First-principles data

crystal	symmetry	case	theory	remark	result	experiment
Ni2AuAg	Fm-3m	-	PBEsol	-	net magnetization 0.11 μ_B/atom	-
ordered ScTe0.5S0.5	R3m	+2% biaxial strain in the (11-20) plane	r2SCAN	without LO-TO splitting	highest optical phonon frequency at Γ 323 cm^-1	-
Ba4SbCl5	Immm	-	PBEsol	doubtful	electron effective mass m* 0.43 m0	-
V2Co	Fmmm	-	r²SCAN+rVV10	-	volume per atom 11.9 Å^3/atom	-
Pd6AgAu3In2	Cm	-	r2SCAN	-	bulk modulus 153 GPa	-
Al4NP2Sb	P-4m2	-	HSE06	-	formation enthalpy -0.51 eV per atom	-
Rh7Al	Fm-3m	-	PBEsol	-	mean density of states in a window of roughly ±0.2 eV centred on EF 0.955 states/eV per atom; Hill shear modulus 152.6 GPa; VRH Young's modulus 386.1 GPa; elastic stiffness c11 412.3 GPa; elastic stiffness c12 204.3 GPa; elastic stiffness c44 197.4 GPa	-
ordered K0.5Rb0.5F2	Cmmm	-	r2SCAN	-	frequency of the highest optical mode at Γ in the computed cell 423.9 cm^-1	-
SrPtGe3	I4mm	-	r²SCAN-L	-	formation enthalpy -0.59 eV per atom	-
InB2P3	P3m1	-	HSE06	-	formation enthalpy -0.07 eV per atom	-
fcc calcium metal	Fm-3m	+1.5% uniaxial strain along [111]	PBEsol	-	phonon-limited in-plane resistivity ρab at 300 K 10.29 μΩ-cm; phonon-limited electrical resistivity ρc at 300 K 9.842 μΩ-cm; e-ph coupling constant 0.154; average distance an electron travels between collisions at 300 K 14.49 nm	unstrained Ca (Fm-3m): resistivity 3.42 μΩ cm (298 K), resistivity 3.5 μΩ cm (293 K)
ordered GaP0.5As0.25Sb0.25	P3m1	-	r2SCAN	-	volume per atom 22.9 Å^3/atom	-
AgScSO5	C2/c	-	MACE-MPA-0 (machine-learned potential)	-	lowest q = 0 optical phonon frequency ν_opt (minus sign if imaginary) -55.43 cm^-1	-
LiRh2Si	Immm	-	HSE06	-	mean density of states in a window of roughly ±0.4 eV centred on EF 0.184 states/eV per atom; frequency of the highest optical mode at Γ in the computed cell 507.7 cm^-1	-
AgLi2LaP2	P-3m1	on the lattice of NaLi2LaP2	SCAN0	-	calculated energy band gap 1.78 eV	-
Ga6P4AsSb	P3m1	-	PET-OMAD-S (machine-learned potential)	-	elastic stiffness c44 32.60 GPa; Poisson's ratio from the Hill-averaged bulk and shear moduli 0.267; Vickers hardness (empirical model) 5.700 GPa; isotropic aggregate VP 5.027 km/s; transverse acoustic velocity vT in polycrystalline form 2.835 km/s; Debye temperature from elastic constants 336.3 K	-